We ran a mean-field microkinetic model on RPBE//rev-vdW-DF2 (worse than guessing on published processes) on thermal ALD of CuAl2 on Al-terminated θ-CuAl2(001) from [CuI]3, then Al(CH3CH(CH2)CH3)3 (doses: 10 Pa for 2 s then 100 Pa for 10 s, with 5 s purges) (remark: this model missed its lab check; growth from the precursor alone may be false; saturation is unsure, as dense layers rebuild the surface; no growth of CuAl2; that may be false, as this functional puts deposition too far uphill) and found that its net GPC (Al, 100 °C) is 0.00 atoms/nm², its net GPC (Cu, 100 °C) is 0.00 atoms/nm², its net GPC (Al, 200 °C) is 0.00 atoms/nm² and its net GPC (Cu, 200 °C) is 0.061 atoms/nm².